{"compound": "bare Cu(100)", "system": "C atom (in C5H5Mg; bonded to H, 2 C and Mg; one of 5 alike) of reacted MgCp2 (split into C5H5Mg (on Cu) and C5H5 (on Cu)), coverage 0.99 per nm²", "method": "r2SCAN ΔSCF on r2SCAN+rVV10 geometries", "remark": "its lab check passed, but had no case like this; other products may be lower; a charge-transfer final state, so the main line may lie higher", "C 1s core-level binding energy (CLBE, Fermi-level reference, aligned to one measured peak) [eV]": 284.48}
{"compound": "interstitial H near the interface of nitrided SiO2 on Si(110)", "system": "bonded to 2 Si (charge +1) or 1 Si (charge -1), 9.4 Å into Si from interface 1", "method": "DFT-HSE06", "remark": "one site in one model; a metastable level; this method missed its lab check", "energy level above the valence band of silicon for a vertical change of charge state from +1 to 0 [eV]": 0.98, "relaxation energy after the vertical transition from charge +1 to 0 [eV]": 0.06, "energy level above the valence band of silicon for a vertical change of charge state from 0 to +1 [eV]": 0.85, "relaxation energy after the vertical transition from charge 0 to +1 [eV]": 0.06, "ΔQ (+1/0) [amu^½ Å]": 1.1}
{"compound": "bare TiN(100)", "system": "surface Ti atom (bonded to 5 N, and to Al of the adsorbate; 0.1 Å below the adsorbate-free surface's top heavy atom) beside the adsorbed product of the step AlMe2Cl → AlMeCl* + Me*, coverage 0.86 per nm²", "method": "PBEsol ΔSCF on r2SCAN+rVV10 geometries", "remark": "its lab check passed, but had no case like this; the program warned about the relaxation's electronic state; the product may have lower forms", "ΔE_B(Ti 2p3/2) relative to the substrate line [eV]": -0.17}
{"compound": "oxygen vacancy (V_O) close to the interface between amorphous La2O3 and amorphous HfO2", "system": "z = 1.3 Å into a-HfO2 (z = 0 at interface 1), bonding neighbors: 3 Hf, 1 La", "method": "DFT-HSE06", "remark": "one site in one model; shallow levels aren't counted; the defect moves or rebonds away from this site; a lower structure may be missing", "equilibrium trap charge state with E_F at E_v of a-La2O3 [e]": 2, "equilibrium charge state at E_F = E_C in a-La2O3 [e]": -2}
{"compound": "rutile GeO2", "space_group": "P42/mnm", "system": "Si on Ge's site next to a vacancy of O, charge +1, spin 1/2, about C2v symmetry, nucleus: Ge with 6 O at 1.87 to 1.91 Å, 3.42 Å from the atom with the most spin, mean of 4 alike", "method": "DD-PBE0 on HSE06 geometries", "remark": "this charge is never the stable one; the isotropic part lacks core polarization", "a_iso(⁷³Ge) [MHz]": -11.1, "b(⁷³Ge) (hyperfine tensor with A∥ = a + 2b) [MHz]": -0.30}
{"compound": "hexafluoroacetylacetone (enol) adsorbed on GaN(0001), with OH on three in four of the top Ga atoms and H2O on the rest", "system": "coverage 0.95 per nm², reacted: split into C5HO2F6 (unbound) and H (on O), 1 O-H bond opened", "method": "r2SCAN+rVV10", "remark": "not checked against measurements; the slab has an unscreened polarization field; the surface is metastable, as it has a lower form; other products may be lower", "reactive adsorption energy relative to the gas-phase molecule (negative = exothermic) [eV]": -1.02}
{"compound": "diffusion of the pair of substitutional S and a vacancy on Ir sites along the Σ5 (310)[001] symmetric tilt grain boundary in CsCl-type IrAl", "method": "RPBE", "remark": "not checked against measurements; a path might leave an antisite behind; a lower path may exist", "ΔE_m ([1-30]) [eV]": 4.66, "minimum migration barrier over directions, relative to the bulk value [eV]": -1.89, "migration barrier in the easiest direction minus the bulk's, plus the segregation energy [eV]": -3.00}
{"compound": "thermal ALD of rhodium on Rh(211) from (1,5-cyclooctadiene)(cyclopentadienyl)rhodium and O2", "system": "doses: 10 Pa for 2 s then 100 Pa for 10 s, with 5 s purges, cod: 1,5-cyclooctadiene", "method": "a mean-field microkinetic model on rev-vdW-DF2 (worse than guessing on published processes)", "remark": "this model missed its lab check; depends on steps whose barriers are unknown; every site acts as a step edge in the model; the precursor already loosens a ligand as it lands; the model has no sink for the precursor's carbon, so any that stays limits growth; crowding rests on a rough rule; saturation is unsure, as dense layers rebuild the surface; self-limited growth, with solid RhO2 favoured", "net Rh loading per cycle at T = 200 °C [atoms/nm²]": 1.7}
{"compound": "the aqueous oxidation of the Ge-Si bond of GeH2(SiH3)-SiH3 (a cluster model of SiGe) by HO2⁻", "system": "1 further explicit water, etchant at 1 mol/L, multistep oxidation", "method": "ωB97M-V/SMD//B3LYP-D4", "remark": "this method missed its lab check; with so few waters the separated reactants lie too high, so the etchant seems too reactive", "electronic energy of the second transition state relative to the separated reactants (Ge-O forms, Ge-Si breaks and O-O breaks) [kJ/mol]": -13.5}
{"compound": "amorphous In-Zn mixed oxide with a molar In-to-Zn ratio of 1:3", "system": "In atom (bonded to 4 O; to 5 O without the defect; 3.96 Å from the defect) at an O vacancy (charge +2; the missing O was bonded to 1 In and 3 Zn; nearest metals Zn at 2.3 Å, In at 2.3 Å, Zn at 2.6 Å, Zn at 2.7 Å and Zn at 2.7 Å)", "method": "DFT-r2SCAN", "remark": "not checked against measurements; a learned potential made the glass; without the cell's charged background, about 0.2 eV higher per unit of positive charge; with the core hole its sign may differ", "In 1s XPS binding energy shift (initial-state approximation) referenced to the mean of all In sites in the defect-free film [eV]": 0.22, "initial-state In 1s core-level shift (CLS) from the same atom's binding energy in the pristine structure [eV]": 0.42}
{"compound": "OH-terminated α-cristobalite SiO2(101) with 4.9 single Si-OH groups per nm²", "system": "band of the bend of OH bonded to Si (the higher in wavenumber of 2 such; one mode per cell) at the reacting site before the step O-Ru(C5H5)* + H2O → O-Ru(OH)* + CpH (earlier: RuCp2 binds at O-H and loses Cp as CpH), in-plane cell area of 1.6 nm²", "method": "r2SCAN+rVV10", "remark": "not checked against measurements", "IR intensity per cell from the dynamic dipole normal to the surface [km/mol]": 54}
{"compound": "La/Ta co-substituted Pca2₁ HfO2 (La on 6.25% of cation sites, Ta on 6.25% of cation sites)", "system": "ε = +2% (biaxial), (001) film, Hf28La2Ta2O64 SQS supercell, uniform P reversal along the tetragonal-mediated path", "method": "r2SCAN+rVV10", "remark": "the tetragonal structure is no minimum here, so the path may pass by others", "mean displacement of the anion sublattice relative to the cation sublattice [Å]": 0.507, "effective charge of an anion over its travel [e]": -1.86}
{"compound": "4H-SiC:Ti (P63mc, [Ti] = 3.0×10²¹ cm⁻³, 6.25% of Si sites)", "system": "periodic supercell, dopant charge state q = 0, k site next to 4 C, undoped r2SCAN cell parameters, site point group 3m, SOC not included", "method": "HSE06 on r2SCAN geometries", "remark": "this method missed its lab check; another form is close in energy, and other methods may prefer it; other states lie between the host-like edges", "calculated energy gap change due to doping, between the band edges of host character [eV]": 0.095}
{"compound": "free-standing ZrO2 slab (parent phase: cubic Fm-3m, orientation: (111), cation layers: 5)", "system": "+3% biaxial strain, clean surfaces, symmetry-constrained", "method": "one-shot HSE06 on r2SCAN+rVV10 orbitals and geometries", "remark": "not checked against measurements; keeps its phase only while its symmetry is held", "surface formation energy (mean of both faces, relative to the equally strained crystal) [J/m^2]": 1.23, "formation energy from unstrained monoclinic (P21/c) bulk [meV per cation]": 600.6}
{"compound": "hydroxyl-covered monoclinic HfO2(001) with a bridging OH density of 7.6 × 10¹⁴ cm⁻²", "system": "adsorbed product of the step O-H* + (O)2Hf(NEtMe)2* → (O)3Hf(NEtMe)* + HNEtMe (earlier: Hf(NEtMe)4 binds at O-H and loses NEtMe as HNEtMe, then the grafted group loses NEtMe as HNEtMe to another O-H), adsorption density 0.95 nm⁻²", "method": "r2SCAN on r2SCAN+rVV10 geometries", "remark": "the product may have lower forms", "ΔE_vac (adsorbate-covered minus adsorbate-free surface) [eV]": -0.55}
{"compound": "the gas-phase reaction RuI3 → RuI2 + I", "method": "CCSD(T)//PBE0-D3(BJ)", "remark": "not checked against measurements; spin-orbit coupling is treated only roughly; the program warned about an electronic state", "ΔH_diss(298 K) of the bond [kJ mol⁻¹]": 163.7}